With PBEsol, we obtain for CeSnO4 [P4/mmm] (under biaxial strain of -4.5% in the (001) plane, other dimensions fixed) an energy difference ΔE with respect to the unstrained lattice of 84.80 meV per atom and a ⟨σ_∥⟩ (tension positive) of -26.88 GPa.

Calculations on CaPd3B [P4mm] (+1.5% shear deformation between [001] and [110]) with PET-OMat-S (machine-learned potential) yield an energy difference ΔE with respect to the unstrained lattice of 0.052 meV per atom and a tangential stress of 0.051 GPa.

Calculations on MgCdHg2Se4 [I-42m] (ε_[100] = +1.6%, uniaxial) with r2SCAN yield an energy difference ΔE with respect to the unstrained lattice of 0.556 meV per atom and an applied uniaxial stress (σ > 0 for tension) of 0.400 GPa.

Calculations on In2Al4P3Sb3 [P3m1] (-3% biaxial strain in the (11-20) plane) with MACE-MPA-0 (machine-learned potential) yield an energy difference ΔE with respect to the unstrained lattice of 16.59 meV per atom and a ⟨σ_∥⟩ (tension positive) of -3.361 GPa.

With PET-MAD-S 1.6 (machine-learned potential), we obtain for MgWS4 [P2/c] (under biaxial strain of -4.5% in the (100) plane, other dimensions fixed) an energy difference ΔE with respect to the unstrained lattice of 50.80 meV per atom and a ⟨σ_∥⟩ (tension positive) of -9.937 GPa.

Calculations on Cd5S4Se [Cm] (+4.5% uniaxial strain along [010]) with PET-OMat-S (machine-learned potential) yield an energy difference ΔE with respect to the unstrained lattice of 7.919 meV per atom and an applied uniaxial stress (σ > 0 for tension) of 2.119 GPa.

With PET-OMat-S (machine-learned potential), we obtain for KTlS3 [Cmc21] (+3.38% shear deformation between [001] and [010]) an energy difference ΔE with respect to the unstrained lattice of 0.704 meV per atom and a tangential stress of 0.233 GPa.

With PET-OMat-S (machine-learned potential), we obtain for ZrSiC2 [P63mc] (-0.75% (0001) biaxial strain) an energy difference ΔE with respect to the unstrained lattice of 1.411 meV per atom and a ⟨σ_∥⟩ (tension positive) of -2.218 GPa.

Calculations on Cu2TeBr6 [R-3] (+2.4% strain along [1-100], no Poisson relaxation) with rev-vdW-DF2 yield an energy difference ΔE with respect to the unstrained lattice of 2.003 meV per atom and an applied uniaxial stress (σ > 0 for tension) of 0.866 GPa.

With r2SCAN, we obtain for η-AuSn4 [Ccce] (+1.6% uniaxial strain along [100]) (remark: doubtful) an energy difference ΔE with respect to the unstrained lattice of 1.460 meV per atom.

With LDA, we obtain for rutile GeO2 [P42/mnm] (-2.25% biaxial strain in the (110) plane) an energy difference ΔE with respect to the unstrained lattice of 22.25 meV per atom and a ⟨σ_∥⟩ (tension positive) of -17.45 GPa.

Calculations on gallium(III) telluride [I41md] (-1.5% (001) biaxial strain) with r2SCAN yield an energy difference ΔE with respect to the unstrained lattice of 3.200 meV per atom and a ⟨σ_∥⟩ (tension positive) of -0.984 GPa.

With PET-OMat-S (machine-learned potential), we obtain for BeZn4Se3Te2 [Imm2] (ε_[010] = -1%, uniaxial) an energy difference ΔE with respect to the unstrained lattice of 0.567 meV per atom and an applied uniaxial stress (σ > 0 for tension) of -0.754 GPa.

With LDA, we obtain for B2PSb [R3m] (+0.5% uniaxial strain along [0001]) an energy difference ΔE with respect to the unstrained lattice of 0.349 meV per atom and an applied uniaxial stress (σ > 0 for tension) of 1.528 GPa.

With rev-vdW-DF2, we obtain for Si4C3Ge [Pmm2] (under biaxial strain of +2% in the (001) plane, other dimensions fixed) (remark: doubtful) an energy difference ΔE with respect to the unstrained lattice of 11.10 meV per atom.

With LDA, we obtain for indium monosulfide [R-3m] (-2% (0001) biaxial strain) an energy difference ΔE with respect to the unstrained lattice of 6.131 meV per atom and a ⟨σ_∥⟩ (tension positive) of -2.020 GPa.